First-principles data

r2SCAN meta-GGA gives KNb5O13 (space group Pbcm) a mean electron effective mass of 2.40 electron masses.